compound & symmetry & theory & modulus of rigidity [GPa] & Young's modulus E [GPa] \\
\hline
tetragonal Hg2ZnIn6P5S4 & I-4m2 & r²SCAN+rVV10 & 18 & 50 \\
orthorhombic Co2NiGaSn2 & Cmmm & r2SCAN & 63 & 162 \\
orthorhombic NaCuO2 & Cmcm & r²SCAN+U & 31 & 81 \\
hexagonal Mg2W3O8 & P6_3mc & r2SCAN & 86 & 223 \\
tetragonal LiTiO2 & P-4m2 & r2SCAN & 94 & 230 \\
hexagonal MoOs3B4 & P-6m2 & r2SCAN & 230 & 567 \\
Pt2GaSn & P63/mmc & r2SCAN & 28 & 79 \\
monoclinic CsTlCdTe2Se & Cc & r²SCAN+rVV10 & 9 & 25 \\
sulvanite Cu3NbTe4 & - & r2SCAN & 23 & 57 \\
Sb4SeS5 & Pmn21 & r²SCAN+rVV10 & 17 & 42 \\
hexagonal MgTe & P6_422 & r²SCAN+rVV10 & 15 & 40 \\
Mo2B & I4/m & r2SCAN & 158 & 404 \\